We ran PBEsol+DMFT on V3Te in No. 223 and found that its long-time d-shell moment in the paramagnet (maximum over sites) is 0.169 μ_B and its highest instantaneous on-site magnetic moment of the d electrons is 1.902 μ_B.
We ran PBEsol+DMFT on Cs2MoCl4I2 in No. 139 and found that its long-time d-shell moment in the paramagnet (maximum over sites) is 1.912 μ_B and its highest instantaneous on-site magnetic moment of the d electrons is 2.325 μ_B.
When FeCoRh2As4 in No. 9 is calculated with PBEsol+DMFT, the long-time d-shell moment in the paramagnet (maximum over sites) is 0.332 μ_B, the highest instantaneous on-site magnetic moment of the d electrons is 1.750 μ_B and the m*/m_band is 1.340.
When CaV2O5 in No. 63 is calculated with PBEsol+DMFT, the long-time d-shell moment in the paramagnet (maximum over sites) is 1.015 μ_B and the highest instantaneous on-site magnetic moment of the d electrons is 1.592 μ_B.
We ran PBEsol+DMFT on Al4Co in No. 12 and found that its long-time d-shell moment in the paramagnet (maximum over sites) is 0.094 μ_B, its highest instantaneous on-site magnetic moment of the d electrons is 1.329 μ_B and its m*/m_band is 1.171.
When an Ir-on-Co substitution (site 1 of 2) in Co2NiCuAl4 in No. 25 (1-in-8 replacement) is calculated with PBEsol+DMFT, the long-time d-shell moment in the paramagnet (maximum over sites) is 0.176 μ_B and the highest instantaneous on-site magnetic moment of the d electrons is 1.336 μ_B.
We ran PBEsol+DMFT on a Cu-on-Co substitution (16-fold site) in ZrCo5 in No. 216 (1-in-20 replacement) and found that its long-time d-shell moment in the paramagnet (maximum over sites) is 1.566 μ_B and its highest instantaneous on-site magnetic moment of the d electrons is 1.848 μ_B.
When the (100) face of Sr2MnO3Cl in No. 129 (7.7 Å thick) is calculated with PBEsol+DMFT, the long-time d-shell moment in the paramagnet (maximum over sites) is 3.899 μ_B and the highest instantaneous on-site magnetic moment of the d electrons is 3.986 μ_B.
When CsCo2Se2 in No. 139 is calculated with PBEsol+DMFT, the long-time d-shell moment in the paramagnet (maximum over sites) is 0.661 μ_B and the highest instantaneous on-site magnetic moment of the d electrons is 1.590 μ_B.
When B20 FeSi is calculated with PBEsol+DMFT, the long-time d-shell moment in the paramagnet (maximum over sites) is 0.279 μ_B and the highest instantaneous on-site magnetic moment of the d electrons is 1.602 μ_B.
When a Bi-on-Mn substitution in Cu3Au-type MnPt3 (1-in-8 replacement) is calculated with PBEsol+DMFT, the long-time d-shell moment in the paramagnet (maximum over sites) is 3.947 μ_B and the highest instantaneous on-site magnetic moment of the d electrons is 4.051 μ_B.
When an In-on-Ga substitution (9-fold site) in MnGa5 in No. 140 (1-in-20 replacement) is calculated with PBEsol+DMFT, the long-time d-shell moment in the paramagnet (maximum over sites) is 2.220 μ_B and the highest instantaneous on-site magnetic moment of the d electrons is 2.760 μ_B.